B2GP-PLYP-D3(BJ)//ωB97X-D3(BJ) gives the gas-phase DEA channel YCl₃(thf) + e⁻ → Cl⁻ + YCl₂(thf) (thf: tetrahydrofuran) (remark: not checked against measurements) a thermochemical threshold energy at 0 K of 2.20 eV. PBEsol ΔSCF on r2SCAN+rVV10 geometries gives an N atom (bonded to 2 C and Zr, and to Si of the surface; one of 2 alike) of intact adsorbed Zr(NEtMe)4 on bare Si(100) slab with p(2×2) dimer buckling (areal coverage of 0.42 per square nanometer) (remark: not checked against measurements; partly dissociated, with a bond stretched by over 18%) a core-level N 1s binding-energy shift (relative to N bonded to 2 C and Zr in gaseous Zr(NEtMe)4) of 1.35 eV. HSE06 hybrid DFT gives Ga-site Si near the a-SiO₂/a-InGaZnO₄ interface (1.8 Å from interface 2 in a-InGaZnO₄, coordinated by 5 O) (remark: one site in one model) a net spin moment (charge state +1) of 0.00 μB, a length of the Si atom's shortest bond, to O (charge state +1) of 1.624 Å and an intrinsic atomic orbital (IAO) charge of the Si atom (charge state +1) of 1.75 e. r2SCAN meta-GGA gives an added Y atom in a-Si₂N₂O (mean over the most stable site of each cell) (remark: not checked against measurements; a learned potential made the glass; the guest binds to a flaw of the glass in some cells; a charge between them is left out, as it didn't stay on the guest) a transition level above valence band (+3/+1) of 0.47 eV. DD-r2SCAN gives carbon at an interstitial site (Cᵢ) in baddeleyite (ZrO₂) (total spin moment of 1 μB in the -1 charge state and 0 μB in the -2 charge state, with a metastable structure in the -1 charge state) (remark: one charge is never the lowest (negative U); the host also self-traps holes; such barriers missed their lab check, and real ones can be far lower) a Marcus capture barrier (hole capture at charge -2) of 1.42 eV. rev-vdW-DF2 predicts that (CH3)3CNH2 adsorbed on Ru(0001) precovered with 2.9 CH2CHCH2 per nm² (1.02 nm² cell) (remark: this method missed its lab check on clean surfaces) has an adsorption energy (negative if bound) of -0.97 eV and a change in adsorption energy from the clean surface (positive if weaker) of 0.46 eV. r2SCAN+rVV10 predicts that polar orthorhombic (Pca21) HfO₂ with Sc on 6.25% of the cation sites and compensating vacancies on 1.56% of the O sites ((111)-oriented film at +3% epitaxial strain, biaxial, one Hf₃₀Sc₂O₆₃ special quasirandom structure, uniform switching through the Pbcm phase, oxygen ions passing through the cation planes) has a volume per cation site (at the transition state) of 33.74 Å³ and a calculated band gap (at the transition state) of 3.85 eV. r2SCAN meta-GGA predicts that a Ga atom (bonded to 5 O; 3.97 Å from the defect) at interstitial H (charge -1; as H on metal; nearest metals Ga at 1.5 Å, Ga at 2.6 Å, Ga at 3.4 Å, Ga at 3.4 Å and Ga at 3.5 Å) in amorphous Ga₂O₃ (a-Ga₂O₃) (remark: such values missed their lab check; a learned potential made the glass; usually not the lowest form at this charge; the sign means little, as η is near 1) has a quadrupole coupling C_Q of ⁷¹Ga of 6.6 MHz and a field-gradient asymmetry η of 0.98. PBEsol on rescaled r2SCAN geometries gives a substrate-free layer, 0.64 nm thick, parallel to the (110) plane of HfN in Fm3̄m (4 atomic layers thick, [001] transport direction, T = 300 K) (remark: not checked against measurements; functionals differ widely on its moments; a lower magnetic state may have been missed) a ballistic conductance per width (Fermi level shifted by -0.2 eV) of 4.55 G₀/nm, a ballistic conductance per width (Fermi level shifted by -0.1 eV) of 3.83 G₀/nm, a ballistic conductance per width (Fermi level shifted by +0.1 eV) of 5.21 G₀/nm and a ballistic conductance per width (Fermi level shifted by +0.2 eV) of 6.40 G₀/nm. r2SCAN meta-GGA predicts that a rhodium substitutional on hafnium (Rh(Hf)) in ZrHfO₄ in Pc (M_tot = 2 μ_B at q = +1, M_tot = 1 μ_B at q = 0) (remark: such energies were too low in their lab check) has a vertical emission energy if radiative (electron capture at charge +1) of 2.99 eV. DD-r2SCAN predicts that a silicon substitutional on aluminum adjacent to a nitrogen-site vacancy (Si(Al)–V(N)) in wurtzite AlN (total spin moment of 1 μB in the +3 charge state and 0 μB in the +2 charge state, with a metastable structure in the +3 charge state) (remark: one charge is never the lowest (negative U); the pair isn't bound at some charges; such values missed their lab check) has an emission width at 0 K (electron capture at charge +3) of 0.54 eV. rev-vdW-DF2 predicts that the reaction NiCp(NO)(g) + 5 NH3(g) → Ni(s) + 5 HCN(g) + 15/2 H2(g) + NO(g) (remark: this method missed its lab check, putting depositions too far uphill) has an electronic reaction energy of 11.08 eV, a reaction free energy with each gas at 1 bar (200 °C) of 4.43 eV, a reaction free energy with each gas at 1 bar (300 °C) of 3.41 eV and a reaction free energy with each gas at 1 bar (400 °C) of 2.37 eV. RPBE//rev-vdW-DF2 gives the reaction Ti(N(CH3)2)2Cl2* + Si* → Ti(N(CH3)2)2Cl* + SiCl* on Si-terminated C49-TiSi2(021) (axes a < c < b) an activation barrier from the separately adsorbed reactants of 0.55 eV. r2SCAN+rVV10 gives rs-Al₀.₇₅Sc₀.₂₅N with 8.33 cation% Ca and 8.33 cation% Zr (unstressed, disorder represented by a single Al₂₈Sc₁₂Zr₄Ca₄N₄₈ quasirandom cell) an effective coordination number of Al of 5.5, a mean bond length of Al of 2.070 Å, an effective coordination number of Sc of 5.8, a mean bond length of Sc of 2.192 Å, an effective coordination number of Ca of 5.8 and a mean bond length of Ca of 2.302 Å. rev-vdW-DF2//r2SCAN+rVV10 gives the removal of one surface atom as GeCl4(g) on Ge(111)-H surface (one H on each top Ge atom) at an adsorbed HCl coverage of 4.8 per nm² (surface area of 1.25 nm² per cell) (remark: not checked against measurements; a rebuilt layer, which a real surface needn't reach; an upper bound) a removal energy (at the easiest site found, with any ligands taken from the surface) of 3.00 eV. r2SCAN meta-GGA gives an O atom (bonded to 4 In at 2.11 to 2.19 Å) in amorphous In-Zn oxide (In:Zn = 5:1) (defect-free, quenched sample 3) (remark: such values missed their lab check; a learned potential made the glass; the sign means little, as η is near 1) a quadrupole coupling C_Q of ¹⁷O of 1.26 MHz and a field-gradient asymmetry η of 0.97. r2SCAN meta-GGA predicts that a germanium-site vacancy adjacent to hydrogen at an interstitial site (V(Ge)–Hᵢ) in α-quartz GeO₂ (charge state -1, C1 symmetry) has a bond length H-O (at the defect, 72-site cell, one k-point) of 1.020 Å, a distance H···O (to the nearest acceptor that the defect's H faces, 72-site cell, one k-point) of 1.587 Å, a bond length O-O (at the defect, 72-site cell, one k-point) of 1.470 Å and a net spin moment of 0 μB. HSE06 on r2SCAN geometries gives a Zn atom (bonded to 5 O; 2.92 Å from the defect) at an O vacancy holding one H (charge +1; as H on metal; the missing O was bonded to 1 In, 1 Ga and 2 Zn; nearest metals Ga at 1.8 Å, Zn at 2.2 Å, In at 2.5 Å, Zn at 2.9 Å and Ga at 3.2 Å) in amorphous In-Ga-Zn-O (In:Ga:Zn = 1:1:2) (remark: such values missed their lab check; a learned potential made the glass) a quadrupole coupling C_Q of ⁶⁷Zn of 16.3 MHz. optB88-vdW//rev-vdW-DF2 gives H₂ on iridium(111) with a Me-amd precoverage of 2.5 per nm² (1.61 nm² cell, Me-amd: N,N'-dimethylacetamidinate) (remark: the same calculation in rev-vdW-DF2 missed its lab check on clean surfaces) an adsorption energy (negative if bound) of -0.13 eV. RPBE//r2SCAN+rVV10 predicts that the reaction H* + H* → H2(g) (recombinative desorption) at two neighbouring top atoms (Ga-H and Ga-H) on H-covered GaN(0001), with one Sc atom in the nearest like top site that isn't bonded to the site (75% H coverage of the top-layer atoms, lateral cell area 1.05 nm²) (remark: not checked against measurements; includes a rearrangement after desorption) has a desorption energy of the gaseous product of -1.02 eV. HSE06 hybrid DFT gives a magnesium substitutional on boron adjacent to a nitrogen-site vacancy (Mg(B)–V(N)) in c-BN (charge +1, spin 1/2, about C3v symmetry, nucleus: B with 4 N at 1.55 to 1.57 Å, 2.56 Å from the atom with the most spin, mean of 3 alike) (remark: in a test radical the isotropic part was over 25% off the all-electron value) an isotropic ¹¹B hyperfine coupling a of 2.36 MHz and an axial ¹¹B hyperfine coupling b (A∥ = a + 2b) of 0.73 MHz. r2SCAN on r2SCAN+rVV10 geometries predicts that the adsorbed product of the step B2H6 → H* + B2H5* (B2H6 dissociates at its B-H bond) on pristine Mo(110) (areal coverage of 0.89 per square nanometer) (remark: the product may have lower forms) has a work function with the adsorbate of 4.67 eV. DD-PBE0 on HSE06 geometries gives a chromium substitutional on silicon (Cr(Si)) in sinoite (Si₂N₂O) (charge -2, spin 2, about C1 symmetry, nucleus: Si with 1 O at 1.64 Å and 3 N at 1.65 to 1.74 Å, 2.97 Å from the atom with the most spin) (remark: the isotropic part lacks core polarization) an isotropic ²⁹Si hyperfine coupling a of -4.84 MHz and an axial ²⁹Si hyperfine coupling b (A∥ = a + 2b) of -0.51 MHz. r2SCAN+rVV10 gives the band of the antisymmetric C-H stretch of CH2 bonded to C and N (mixed with the antisymmetric C-H stretch of CH3 bonded to N; one mode per cell) at the reacting site after the step (O)2Hf(NEtMe)2* + H2O → (O)2Hf(NEtMe)(OH)* + HNEtMe (earlier: Hf(NEtMe)4 binds at O-H and loses NEtMe as HNEtMe, then the grafted group loses NEtMe as HNEtMe to another O-H) on amorphous SiO₂ surface with 4.1 OH groups per nm² (in-plane cell area of 1.5 nm²) (remark: not checked against measurements; one small patch, and a learned potential made the glass; the product may have lower forms) an infrared intensity (per cell, field normal to the surface) of 7.1 km/mol. LC-ωPBE-D3(BJ)/SMD//B3LYP-D4 with no outer waters gives the aqueous conversion of [V(C2H5NO2)(OH)(H2O)4]²⁺ (octahedral, triplet, ligand bound by 1 carboxyl O, protonated at amine N) to [V(C2H5NO2)(OH)(H2O)3]²⁺ (octahedral, triplet, ligand bound by 2 carboxyl O, protonated at amine N) (balanced by liquid water; ligand, in any protonation state: glycinate) (remark: not checked against measurements) a standard Gibbs energy change at 25 °C of 10.9 kJ/mol. PBE0-D3(BJ)//ωB97X-D3(BJ) predicts that the gas-phase ion-pair formation e⁻ + BMe3(OMe2) → BMe2(OMe2)⁺ + CH3⁻ + e⁻ (remark: not checked against measurements) has a thermochemical threshold energy at 0 K of 8.39 eV. r2SCAN meta-GGA gives Al₃Ta in I4/mmm (D0₂₂-type, tensile strain along [101] with all other stress components relaxed) a shortest Ta-Al distance (among the unstrained crystal's neighbours, at the highest stress) of 2.72 Å, a longest Ta-Al distance (among the unstrained crystal's neighbours, at the highest stress) of 3.35 Å, a shortest Al-Al distance (among the unstrained crystal's neighbours, at the highest stress) of 2.66 Å and a longest Al-Al distance (among the unstrained crystal's neighbours, at the highest stress) of 3.26 Å. HISS gives interstitial hydrogen close to the interface between Al₂O₃ and Al₀.₂₅Ga₀.₇₅N(0001) (5.0 Å into the Al0.25Ga0.75N from interface 2, the N face, (000-1), of Al0.25Ga0.75N against Al2O3, bonded to 1 N at charge +1, bonded to 2 Al + 1 Ga at charge -1) (remark: one site in one model; the same calculation in HSE06 missed its lab check) a transition level above valence band of Al0.25Ga0.75N (+1/-1) of 3.71 eV. RPBE gives Ge diffusing along the Cu(111)/TiN(111) CSL interface (Ti termination) (commensurate 4:3 interface supercell, rotated 30°, TiN strained -2.4%/-2.4%) (remark: the same calculation in r2SCAN missed its lab check; an idealized interface) a migration barrier of the pair of substitutional Ge and a vacancy on Cu sites (along [-101]) of 0.66 eV and a migration barrier of the pair of substitutional Ge and a vacancy on Cu sites (along [1-21]) of 0.66 eV. B3LYP-D4/C-PCM predicts that the intermediate in the aqueous cleavage of the Si-N bond of Si(NHSiH3)(NH2)2-NH2 (a cluster model of silicon nitride) by HF2⁻ with NH4⁺ (3 further explicit waters, etchant at 1 mol/L, its parts already together, associative path; at this point: adduct) has a Si-N distance (bond to the leaving group) of 2.001 Å, a Si-F distance (new bond) of 1.728 Å and an angle between the new bond and the bond to the leaving group of 178 degrees. r2SCAN meta-GGA predicts that a boron substitutional on magnesium adjacent to a scandium substitutional on magnesium (B(Mg)–Sc(Mg)) in rock-salt MgO (charge +1, Cs symmetry, local vibrational mode: the 2nd highest of 3) has a share of the mode's kinetic energy (on the defect's B) of 0.57, a share of the mode's kinetic energy (on an O 1.54 Å from the defect's B, the higher in share of 2 such) of 0.09, a share of the mode's kinetic energy (on an O 1.54 Å from the defect's B, the lower in share of 2 such) of 0.05, a share of the mode's kinetic energy (on an O 1.55 Å from the defect's B) of 0.04, a share of the mode's kinetic energy (on a Mg 2.54 Å from the defect's B) of 0.02 and an angle of the motion from a ⟨110⟩ direction (for the defect's B) of 11 degrees. HSE06 on r2SCAN geometries gives a Zn atom (bonded to 4 O; 3.18 Å from the defect) at an O vacancy holding one H (charge -1; as H on metal; the missing O was bonded to 1 Ga and 2 Zn; nearest metals Zn at 1.3 Å, Zn at 2.0 Å, Ga at 2.7 Å, Ga at 3.2 Å and Ga at 3.4 Å) in amorphous Ga-Zn-O with Ga:Zn = 1:2 (remark: such values missed their lab check; a learned potential made the glass; metals trap two of the electrons, and in HSE06 such forms are almost never as stable as charge +1; the sign means little, as η is near 1) a quadrupole coupling C_Q of ⁶⁷Zn of -13.3 MHz.